Computed values

Within DFT (r2SCAN), an O atom (bonded to 2 In and 2 Zn; 2.68 Å from the defect) at an O vacancy (charge +2; the missing O was bonded to 2 In, 1 Ga and 1 Zn; nearest metals In at 2.0 Å, Zn at 2.3 Å, Ga at 2.3 Å, In at 2.7 Å and In at 3.4 Å) in a-InGaZnO (In:Ga:Zn = 4:2:3) (remark: not checked against measurements; a learned potential made the glass; the structure isn't a minimum in HSE06; without the cell's charged background, about 0.2 eV higher per unit of positive charge; with the core hole its sign may differ) is found to have an initial-state O 1s binding-energy shift (relative to its element's mean in the defect-free film) of 0.34 eV and an initial-state O 1s binding-energy shift (relative to the same atom without the defect) of 0.33 eV.
Within DFT (r2SCAN), an O atom (bonded to 1 In and 2 Ga; 3.42 Å from the defect) at an O vacancy (charge 0; the missing O was bonded to 1 In and 2 Zn; nearest metals Zn at 1.4 Å, In at 1.7 Å, Zn at 1.8 Å, In at 3.2 Å and Zn at 3.5 Å) in InGaZnO4 (amorphous, quench rate = 270 K/ps) (remark: not checked against measurements; a learned potential made the glass; the structure isn't a minimum in HSE06; with the core hole its sign may differ) is found to have an initial-state O 1s binding-energy shift (relative to its element's mean in the defect-free film) of 0.21 eV and an initial-state O 1s binding-energy shift (relative to the same atom without the defect) of -0.06 eV.
An O atom (bonded to 1 In and 2 Ga; 2.44 Å from the defect) at an O vacancy holding one H (charge +1; as H on metal; the missing O was bonded to 3 In and 1 Ga; nearest metals In at 2.1 Å, Ga at 2.1 Å, In at 2.4 Å, In at 2.6 Å and In at 3.3 Å) in amorphous oxide of In and Ga in the atomic ratio 2:1 was studied in DFT (r2SCAN) (remark: not checked against measurements; a learned potential made the glass; without the cell's charged background, about 0.2 eV higher per unit of positive charge; with the core hole its sign may differ), where its initial-state O 1s binding-energy shift (relative to its element's mean in the defect-free film) equals -0.13 eV and its initial-state O 1s binding-energy shift (relative to the same atom without the defect) equals -0.28 eV.
Within DFT (r2SCAN), an O atom (bonded to 3 In; 2.71 Å from the defect) at interstitial H (charge +1; as a hydroxyl; nearest metals Zn at 2.4 Å, Ga at 2.5 Å, In at 2.6 Å, In at 2.9 Å and Ga at 3.0 Å) in a-InGaZnO (In:Ga:Zn = 3:2:1) (remark: not checked against measurements; a learned potential made the glass; without the cell's charged background, about 0.2 eV higher per unit of positive charge; with the core hole its sign may differ) is found to have an initial-state O 1s binding-energy shift (relative to its element's mean in the defect-free film) of -0.28 eV and an initial-state O 1s binding-energy shift (relative to the same atom without the defect) of 0.04 eV.
Within DFT (r2SCAN), an O atom (bonded to 4 Zn; 3.50 Å from the defect) at an O vacancy (charge 0; the missing O was bonded to 1 In and 3 Zn; nearest metals Zn at 1.6 Å, Zn at 1.7 Å, In at 2.2 Å, Zn at 2.6 Å and Zn at 3.1 Å) in amorphous oxide of In and Zn in the atomic ratio 1:5 (remark: not checked against measurements; a learned potential made the glass; with the core hole its sign may differ) is found to have an initial-state O 1s binding-energy shift (relative to its element's mean in the defect-free film) of 0.69 eV and an initial-state O 1s binding-energy shift (relative to the same atom without the defect) of 0.31 eV.
An O atom (bonded to 1 In, 1 Ga and 1 Zn; 2.76 Å from the defect) at interstitial H (charge -1; as H on metal; nearest metals Ga at 1.8 Å, In at 2.0 Å, Zn at 2.5 Å, In at 3.1 Å and Ga at 3.2 Å) in amorphous In-Ga-Zn oxide (In:Ga:Zn = 2:1:1) was studied in DFT (r2SCAN) (remark: not checked against measurements; a learned potential made the glass; usually not the lowest form at this charge; without the cell's charged background, about 0.2 eV higher per unit of positive charge; with the core hole its sign may differ), where its initial-state O 1s binding-energy shift (relative to its element's mean in the defect-free film) equals -0.30 eV and its initial-state O 1s binding-energy shift (relative to the same atom without the defect) equals -0.13 eV.
An O atom (bonded to 1 Ga and 2 Zn; 3.13 Å from the defect) at interstitial H (charge -1; as a hydroxyl; nearest metals Zn at 2.6 Å, Zn at 2.6 Å, Ga at 2.6 Å, Ga at 2.6 Å and In at 2.9 Å) in a-InGaZnO (In:Ga:Zn = 1:1:2) was studied in DFT (r2SCAN) (remark: not checked against measurements; a learned potential made the glass; metals trap two of the electrons, and in HSE06 such forms are almost never as stable as charge +1; includes a lasting rearrangement of the glass; without the cell's charged background, about 0.2 eV higher per unit of positive charge; with the core hole its sign may differ), where its initial-state O 1s binding-energy shift (relative to its element's mean in the defect-free film) equals -0.55 eV and its initial-state O 1s binding-energy shift (relative to the same atom without the defect) equals -0.13 eV.
An O atom (neighbours Ga at 1.88 Å (which has 4 O), Ga at 1.89 Å (4 O), In at 2.27 Å (5 O); 2.92 Å from the defect) at an O vacancy holding one H (charge +1; as H on metal; the missing O was bonded to 2 In and 1 Ga; nearest metals Ga at 1.9 Å, In at 2.2 Å, In at 2.4 Å, Ga at 3.0 Å and Ga at 3.4 Å) in amorphous oxide of In and Ga in the atomic ratio 1:2 was studied in DFT (r2SCAN) (remark: not checked against measurements; a learned potential made the glass; without the cell's charged background, about 0.2 eV higher per unit of positive charge; with the core hole its sign may differ), where its initial-state O 1s binding-energy shift (relative to its element's mean in the defect-free film) equals 0.58 eV and its initial-state O 1s binding-energy shift (relative to the same atom without the defect) equals 0.68 eV.
An O atom (bonded to 3 Ga; to 4 Ga without the defect; 3.98 Å from the defect) at interstitial H (charge -1; as a hydroxyl; nearest metals Ga at 2.3 Å, Ga at 2.4 Å, Ga at 2.4 Å, Ga at 2.9 Å and Ga at 3.0 Å) in amorphous Ga-Zn oxide (Ga:Zn = 5:1) was studied in DFT (r2SCAN) (remark: not checked against measurements; a learned potential made the glass; metals trap two of the electrons, and in HSE06 such forms are almost never as stable as charge +1; without the cell's charged background, about 0.2 eV higher per unit of positive charge; with the core hole its sign may differ), where its initial-state O 1s binding-energy shift (relative to its element's mean in the defect-free film) equals -0.11 eV and its initial-state O 1s binding-energy shift (relative to the same atom without the defect) equals -0.38 eV.
An O atom (bonded to 1 In, 1 Ga and 2 Zn; 3.90 Å from the defect) at an O vacancy holding two H (charge +2; as one H on metal and a hydroxyl; the missing O was bonded to 1 In and 2 Ga; nearest metals Ga at 2.0 Å, In at 2.0 Å, Ga at 2.5 Å, Zn at 3.5 Å and Ga at 3.5 Å) in amorphous In-Ga-Zn oxide (In:Ga:Zn = 2:3:1) was studied in DFT (r2SCAN) (remark: not checked against measurements; a learned potential made the glass; without the cell's charged background, about 0.2 eV higher per unit of positive charge; with the core hole its sign may differ), where its initial-state O 1s binding-energy shift (relative to its element's mean in the defect-free film) equals 0.23 eV and its initial-state O 1s binding-energy shift (relative to the same atom without the defect) equals 0.04 eV.
An O atom (bonded to 4 In; 3.06 Å from the defect) at an O vacancy holding one H (charge +1; as H on metal; the missing O was bonded to 3 In; nearest metals In at 2.0 Å, In at 2.3 Å, In at 2.4 Å, In at 3.1 Å and In at 3.6 Å) in a-InGaZnO (In:Ga:Zn = 10:1:1) was studied in DFT (r2SCAN) (remark: not checked against measurements; a learned potential made the glass; without the cell's charged background, about 0.2 eV higher per unit of positive charge; with the core hole its sign may differ), where its initial-state O 1s binding-energy shift (relative to its element's mean in the defect-free film) equals 0.17 eV and its initial-state O 1s binding-energy shift (relative to the same atom without the defect) equals 0.01 eV.
Within DFT (r2SCAN), an O atom (bonded to 1 In and 2 Ga; 3.29 Å from the defect) at interstitial H (charge +1; as a hydroxyl; nearest metals In at 2.6 Å, Ga at 2.6 Å, In at 2.7 Å, Ga at 2.7 Å and Ga at 3.0 Å) in a-InGaZnO (In:Ga:Zn = 2:2:1) (remark: not checked against measurements; a learned potential made the glass; without the cell's charged background, about 0.2 eV higher per unit of positive charge; with the core hole its sign may differ) is found to have an initial-state O 1s binding-energy shift (relative to its element's mean in the defect-free film) of 0.62 eV and an initial-state O 1s binding-energy shift (relative to the same atom without the defect) of 0.09 eV.